## Nb6MoCr [I4/mmm], Cu substituting for Cr, 1 in 4
HSE03 results
DOS within ~0.4 eV of EF: 0.879 states/eV per atom

## cubic double perovskite AlO6Sr2Ta, tantalum-site rhodium, on 1 of 4 sublattice sites
HSE06 results
total spin magnetic moment of the cell: 2 Bohr magnetons
largest atomic spin magnetic moment: 1.169 Bohr magnetons

## Br6IrNaRb2 [#164], (10-10) surface, 6.4 Å thick film
HLE17 results
valence band maximum below the vacuum level: 6.46 eV

## WZnAl2 [I-4m2], Zr substituting for W, 1 in 9
PBEsol results
DOS within ~0.4 eV of EF: 0.259 states/eV per atom